First-principles data

binary-encounter-Bethe (BEB) theory on Hartree-Fock orbitals with an ωB97M-V threshold predicts that gaseous SnMe2(OMe) (name: methoxodimethyltin) (remark: not checked against measurements) has a total EI cross section (8 eV) of 0.0843 Å², a total EI cross section (10 eV) of 0.430 Å², a total EI cross section (12 eV) of 0.964 Å², a total EI cross section (15 eV) of 2.17 Å², a total EI cross section (20 eV) of 5.35 Å² and a total EI cross section (30 eV) of 9.86 Å².

binary-encounter-Bethe (BEB) theory on Hartree-Fock orbitals with an ωB97M-V threshold predicts that gaseous Ru(PhEt)(cod) (name: (1,5-cyclooctadiene)(ethylbenzene)ruthenium) (remark: not checked against measurements; Hartree-Fock's electronic state may differ from DFT's) has a total EI cross section (8 eV) of 0.386 Å², a total EI cross section (10 eV) of 1.54 Å², a total EI cross section (12 eV) of 3.59 Å², a total EI cross section (15 eV) of 7.94 Å², a total EI cross section (20 eV) of 16.9 Å² and a total EI cross section (30 eV) of 30.3 Å².

binary-encounter-Bethe (BEB) theory on Hartree-Fock orbitals with an ωB97M-V threshold predicts that gaseous SiMeI2 (name: diiodo(methyl)silicon) (remark: not checked against measurements) has a total EI cross section (8 eV) of 0.0359 Å², a total EI cross section (10 eV) of 0.403 Å², a total EI cross section (12 eV) of 1.81 Å², a total EI cross section (15 eV) of 4.69 Å², a total EI cross section (20 eV) of 8.82 Å² and a total EI cross section (30 eV) of 13.6 Å².

binary-encounter-Bethe (BEB) theory on Hartree-Fock orbitals with an ωB97M-V threshold gives gaseous Si(NMe2)2(OEt) (name: bis(dimethylamido)(ethoxo)silicon) (remark: not checked against measurements) a total EI cross section (8 eV) of 0.242 Å², a total EI cross section (10 eV) of 0.659 Å², a total EI cross section (12 eV) of 1.41 Å², a total EI cross section (15 eV) of 3.17 Å², a total EI cross section (20 eV) of 8.19 Å² and a total EI cross section (30 eV) of 16.2 Å².

binary-encounter-Bethe (BEB) theory on Hartree-Fock orbitals with an ωB97M-V threshold gives gaseous BCl(NEtMe) (name: chloro(ethylmethylamido)boron) (remark: not checked against measurements) a total EI cross section (8 eV) of 0.0477 Å², a total EI cross section (10 eV) of 0.328 Å², a total EI cross section (12 eV) of 0.726 Å², a total EI cross section (15 eV) of 1.87 Å², a total EI cross section (20 eV) of 5.02 Å² and a total EI cross section (30 eV) of 9.82 Å².

binary-encounter-Bethe (BEB) theory on Hartree-Fock orbitals with an ωB97M-V threshold predicts that gaseous Ta(NtBu)Cl (name: (tert-butylimido)chlorotantalum) (remark: not checked against measurements; Hartree-Fock's electronic state may differ from DFT's; spin-contaminated) has a total EI cross section (8 eV) of 0.277 Å², a total EI cross section (10 eV) of 0.952 Å², a total EI cross section (12 eV) of 1.83 Å², a total EI cross section (15 eV) of 3.91 Å², a total EI cross section (20 eV) of 8.61 Å² and a total EI cross section (30 eV) of 15.0 Å².

binary-encounter-Bethe (BEB) theory on Hartree-Fock orbitals with an ωB97M-V threshold predicts that gaseous GaMe(dmae) (name: (2-dimethylaminoethoxo)(methyl)gallium) (remark: not checked against measurements) has a total EI cross section (8 eV) of 0.368 Å², a total EI cross section (10 eV) of 0.770 Å², a total EI cross section (12 eV) of 1.35 Å², a total EI cross section (15 eV) of 2.76 Å², a total EI cross section (20 eV) of 6.57 Å² and a total EI cross section (30 eV) of 12.6 Å².

binary-encounter-Bethe (BEB) theory on Hartree-Fock orbitals with an ωB97M-V threshold predicts that gaseous VCl (name: vanadium monochloride) (remark: not checked against measurements; its ionization threshold is unsure; Hartree-Fock's electronic state may differ from DFT's) has a total EI cross section (8 eV) of 0.113 Å², a total EI cross section (10 eV) of 0.549 Å², a total EI cross section (12 eV) of 1.07 Å², a total EI cross section (15 eV) of 2.34 Å², a total EI cross section (20 eV) of 4.14 Å² and a total EI cross section (30 eV) of 6.08 Å².

binary-encounter-Bethe (BEB) theory on Hartree-Fock orbitals with an ωB97M-V threshold gives gaseous Ni(MeCp)(allyl) (name: (allyl)(methylcyclopentadienyl)nickel) (remark: not checked against measurements; its ionization threshold is unsure; Hartree-Fock's electronic state may differ from DFT's) a total EI cross section (8 eV) of 0.297 Å², a total EI cross section (10 eV) of 1.13 Å², a total EI cross section (12 eV) of 2.16 Å², a total EI cross section (15 eV) of 3.94 Å², a total EI cross section (20 eV) of 7.89 Å² and a total EI cross section (30 eV) of 14.2 Å².

binary-encounter-Bethe (BEB) theory on Hartree-Fock orbitals with an ωB97M-V threshold gives gaseous ZrCl2(OH) (name: dichloro(hydroxo)zirconium) (remark: not checked against measurements; Hartree-Fock's electronic state may differ from DFT's) a total EI cross section (8 eV) of 0.0498 Å², a total EI cross section (10 eV) of 0.314 Å², a total EI cross section (12 eV) of 0.549 Å², a total EI cross section (15 eV) of 1.88 Å², a total EI cross section (20 eV) of 4.82 Å² and a total EI cross section (30 eV) of 8.52 Å².

binary-encounter-Bethe (BEB) theory on Hartree-Fock orbitals with an ωB97M-V threshold gives gaseous ZrClI (name: chloroiodozirconium) (remark: not checked against measurements; its ionization threshold is unsure; Hartree-Fock's electronic state may differ from DFT's) a total EI cross section (8 eV) of 0.115 Å², a total EI cross section (10 eV) of 0.495 Å², a total EI cross section (12 eV) of 1.61 Å², a total EI cross section (15 eV) of 4.07 Å², a total EI cross section (20 eV) of 7.48 Å² and a total EI cross section (30 eV) of 11.1 Å².

binary-encounter-Bethe (BEB) theory on Hartree-Fock orbitals with an ωB97M-V threshold predicts that gaseous Sn(OH) (name: hydroxotin) (remark: not checked against measurements) has a total EI cross section (8 eV) of 0.341 Å², a total EI cross section (10 eV) of 0.900 Å², a total EI cross section (12 eV) of 1.44 Å², a total EI cross section (15 eV) of 2.35 Å², a total EI cross section (20 eV) of 3.71 Å² and a total EI cross section (30 eV) of 5.29 Å².